First-principles data

compound, system, theory, remark, activation energy in the easiest direction minus the bulk value [eV], "E_a,gb(min) − E_a,bulk + ΔE_seg [eV]"
Sn diffusion along the coincidence interface of Cu(111) with β-Si3N4(0001), "matched at 9:1 surface cells, rotated by 0°, Si3N4 strained by -0.3% and -0.3%", PBEsol, the same calculation in r2SCAN missed its lab check; an idealized interface; may depend on the cell's width, -0.03, -0.48
Co diffusion along the Σ13 (431)[-111] symmetric tilt grain boundary in fcc Cu, -, r2SCAN, this method missed its lab check; may depend on the cell's width, -0.54, -0.54
Pd diffusion along the coincidence interface of Cu(111) with Ti-terminated TiN(111), "matched at 4:3 surface cells, rotated by 30°, TiN strained by -2.4% and -2.4%", RPBE, the same calculation in r2SCAN missed its lab check; an idealized interface; may depend on the cell's width, -0.42, -0.68
Al diffusion along the Σ17 (530)[001] symmetric tilt grain boundary in bcc Mo, -, PBEsol, the same calculation in r2SCAN missed its lab check; may depend on the cell's width, -1.82, -1.93